DFT results

tetragonal ScBiO2I2 (P4mm) was studied in rVV10, where its C11 equals 119.1 GPa, its C12 equals 39.26 GPa, its C13 equals 16.45 GPa, its C33 equals 38.32 GPa and its C44 equals -1.43 GPa.
rhombohedral Mg2HgO3 (R-3m) was studied in SevenNet-0 (machine-learned potential), where its C11 equals 166.6 GPa, its C12 equals 73.28 GPa, its C13 equals 68.49 GPa, its C33 equals 339.2 GPa and its C44 equals -3.14 GPa.
Within PBEsol, CaHgSe2 (R-3m) (remark: doubtful: the cell is unstable against strain in DFT) is found to have a C11 of 82.42 GPa, a C12 of 56.13 GPa, a C13 of 43.61 GPa, a C33 of 79.64 GPa and a C44 of -5.57 GPa.
KRb2F3 (I4/mmm) was studied in PBEsol (remark: doubtful: the cell is unstable against strain in DFT), where its C11 equals -14.74 GPa, its C12 equals 49.96 GPa, its C13 equals 16.75 GPa, its C33 equals 25.88 GPa and its C44 equals 2.15 GPa.